r2SCAN predicts that the (112) surface of D022 TaPt3 (I4/mmm) has an E_vac − EF of 5.16 eV.